formula; system; method; remark; E_a from the adsorbed reactant [eV]; E_TS(covered) − E_TS(clean), both relative to the gas phase [eV]
reaction Ru(acac)3* → Ru(CH3C(O)CHC(CH2)O)(acac)2* + H* on Ru(0001) precovered with 0.6 acac per nm²; 1.59 nm² cell, acac: acetylacetonate; optB88-vdW//rev-vdW-DF2; the same calculation in rev-vdW-DF2 missed its lab check on clean surfaces' barriers; 0.26; -0.09